* gas-phase reaction CH3CH2OH → CH2OH + CH3: r2SCAN+rVV10//PBE0-D3(BJ) (remark: not checked against measurements) molar reaction enthalpy at 298 K 330.5 kJ/mol